## triclinic C20H28N8Na2NiO6 (P-1)
r2SCAN+rVV10 results
valence band effective density of states N_v at 300 K: 1.1e+21 per cm³
energy offset ΔE to the next same-spin valence band: 0.47 eV
splitting between the highest spin-up and highest spin-down valence states: 0.21 eV

## tetragonal Ir2AgF11 (I4/mcm)
r2SCAN shifted to the HSE06 gap results
absorption threshold for vertical transitions at α = 10 μm⁻¹: 1.76 eV
ideal solar cell efficiency for a 0.5 μm thick absorber with direct absorption only: 27.5 %